{"formula": "tetragonal YPdBC", "sg": "P4/nmm, No. 129", "case": "(100) slab, 9.3 Å thick", "xc": "HSE", "remark": "doubtful: it includes the strain energy of another functional's geometry", "E_surf [J/m²]": 1.83}
{"formula": "MgTl2SiTe4", "sg": "I-42m", "case": "(100) surface, 4.2 Å film", "xc": "r²SCAN+SOC", "remark": "doubtful: it includes the strain energy of another functional's geometry", "E_surf [J/m²]": 0.21}
{"formula": "rhombohedral Na₂Li₂SrP₂", "sg": "R-3m, No. 166", "case": "(11-20) slab, 6.6 Å thick", "xc": "GGA-PBEsol", "E_surf [J/m²]": 0.75}
{"formula": "orthorhombic Ti₅Ge", "sg": "Cmmm, No. 65", "case": "(010) slab, 6.4 Å thick", "xc": "PET-OMAD-S (machine-learned potential)", "E_surf [J/m²]": 1.96}
{"formula": "tetragonal CoCuSn₄", "sg": "P4/mmm, No. 123", "case": "(101) slab, 3.6 Å thick", "xc": "HSE12s", "remark": "doubtful: it includes the strain energy of another functional's geometry", "E_surf [J/m²]": 0.17}
{"formula": "SrSnS3", "sg": "R-3", "case": "(11-20) surface, 10.2 Å film", "xc": "MS0", "remark": "doubtful: it includes the strain energy of another functional's geometry", "E_surf [J/m²]": 0.36}
{"formula": "PdNi2B", "sg": "Cmcm", "case": "(001) surface, 6.6 Å film", "xc": "GGA-PBEsol", "E_surf [J/m²]": 2.34}
{"formula": "orthorhombic LaSc₂Ga₄", "sg": "Immm, No. 71", "case": "(100) slab, 10.2 Å thick", "xc": "WC", "remark": "doubtful: it includes the strain energy of another functional's geometry", "E_surf [J/m²]": 1.44}
{"formula": "tetragonal BaCa₂Au₂", "sg": "I4/mmm, No. 139", "case": "(100) slab, 4.8 Å thick", "xc": "r²SCAN", "E_surf [J/m²]": 0.46}
{"formula": "tetragonal Ga₂Al₃As₃Sb₂", "sg": "I-4m2, No. 119", "case": "(100) slab, 6.2 Å thick", "xc": "GGA-PBEsol", "E_surf [J/m²]": 0.69}
{"formula": "rhombohedral La₂IrAg", "sg": "R-3m, No. 166", "case": "(11-20) slab, 12.6 Å thick", "xc": "SevenNet-0 (machine-learned potential)", "E_surf [J/m²]": 0.71}
{"formula": "tetragonal Cs₂PoCl₂Br₄", "sg": "I4/mmm, No. 139", "case": "(101) slab, 6.3 Å thick", "xc": "r²SCAN", "E_surf [J/m²]": 0.07}